DFT results

1. monoclinic CoYLa3 [C2/m]: r2SCAN bare plasma frequency ωpl 2.31 eV, square root of the mean-square Fermi velocity 2.61 ×10⁵ m/s, ρ0λ product 26.3 ×10⁻¹⁶ Ω m², lowest plasma frequency ωp 2.04 eV, largest intraband plasma frequency 2.61 eV, ρλ product along the best axis 21.0 ×10⁻¹⁶ Ω m²
2. tetragonal Sn4Cu3NiCa2 [P-4m2]: r2SCAN bare plasma frequency ωpl 5.25 eV, square root of the mean-square Fermi velocity 7.14 ×10⁵ m/s, ρ0λ product 13.3 ×10⁻¹⁶ Ω m², lowest plasma frequency ωp 3.52 eV, largest intraband plasma frequency 5.93 eV, ρλ product along the best axis 10.6 ×10⁻¹⁶ Ω m²
3. rhombohedral Ga2Ti5C3 [R-3m]: r2SCAN bare plasma frequency ωpl 3.52 eV, square root of the mean-square Fermi velocity 4.56 ×10⁵ m/s, ρ0λ product 18.9 ×10⁻¹⁶ Ω m², lowest plasma frequency ωp 1.33 eV, largest intraband plasma frequency 4.20 eV, ρλ product along the best axis 13.5 ×10⁻¹⁶ Ω m²
4. hexagonal Zr3N2S [P6_3/mmc]: r2SCAN bare plasma frequency ωpl 3.22 eV, square root of the mean-square Fermi velocity 4.67 ×10⁵ m/s, ρ0λ product 24.3 ×10⁻¹⁶ Ω m², lowest plasma frequency ωp 3.09 eV, largest intraband plasma frequency 3.47 eV, ρλ product along the best axis 23.8 ×10⁻¹⁶ Ω m²
5. trigonal Zn6RhLa2 [P-3m1]: r2SCAN bare plasma frequency ωpl 3.65 eV, square root of the mean-square Fermi velocity 3.99 ×10⁵ m/s, ρ0λ product 16.1 ×10⁻¹⁶ Ω m², lowest plasma frequency ωp 3.60 eV, largest intraband plasma frequency 3.68 eV, ρλ product along the best axis 15.9 ×10⁻¹⁶ Ω m²
6. tetragonal Pd14FeCr [P4/mmm]: r2SCAN bare plasma frequency ωpl 4.60 eV, square root of the mean-square Fermi velocity 3.27 ×10⁵ m/s, ρ0λ product 9.47 ×10⁻¹⁶ Ω m², lowest plasma frequency ωp 4.24 eV, largest intraband plasma frequency 4.77 eV, ρλ product along the best axis 8.92 ×10⁻¹⁶ Ω m²
7. monoclinic SnTiSe4 [C2/m]: r²SCAN+rVV10 bare plasma frequency ωpl 1.93 eV, square root of the mean-square Fermi velocity 3.67 ×10⁵ m/s, ρ0λ product 52.9 ×10⁻¹⁶ Ω m², lowest plasma frequency ωp 1.49 eV, largest intraband plasma frequency 2.13 eV, ρλ product along the best axis 40.2 ×10⁻¹⁶ Ω m²
8. monoclinic Pt2Pd3Sb2 [C2/m]: r2SCAN bare plasma frequency ωpl 4.83 eV, square root of the mean-square Fermi velocity 6.27 ×10⁵ m/s, ρ0λ product 14.2 ×10⁻¹⁶ Ω m², lowest plasma frequency ωp 3.84 eV, largest intraband plasma frequency 5.92 eV, ρλ product along the best axis 10.1 ×10⁻¹⁶ Ω m²
9. orthorhombic Pt2Ru3W3 [Pmmm]: r2SCAN bare plasma frequency ωpl 4.81 eV, square root of the mean-square Fermi velocity 4.59 ×10⁵ m/s, ρ0λ product 11.0 ×10⁻¹⁶ Ω m², lowest plasma frequency ωp 4.18 eV, largest intraband plasma frequency 5.19 eV, ρλ product along the best axis 9.11 ×10⁻¹⁶ Ω m²
10. rhombohedral Sc8OS3 [R-3m]: r2SCAN bare plasma frequency ωpl 1.91 eV, square root of the mean-square Fermi velocity 2.04 ×10⁵ m/s, ρ0λ product 30.4 ×10⁻¹⁶ Ω m², transport spin polarization Pt -8 %
11. GdCBr [C2/m]: r²SCAN+rVV10 bare plasma frequency ωpl 2.35 eV, square root of the mean-square Fermi velocity 4.06 ×10⁵ m/s, ρ0λ product 38.3 ×10⁻¹⁶ Ω m², lowest plasma frequency ωp 0.33 eV, largest intraband plasma frequency 2.88 eV, ρλ product along the best axis 24.6 ×10⁻¹⁶ Ω m²
12. Ti2NiP [P21/m]: r2SCAN bare plasma frequency ωpl 2.79 eV, square root of the mean-square Fermi velocity 2.67 ×10⁵ m/s, ρ0λ product 18.6 ×10⁻¹⁶ Ω m², lowest plasma frequency ωp 1.80 eV, largest intraband plasma frequency 3.91 eV, ρλ product along the best axis 10.5 ×10⁻¹⁶ Ω m²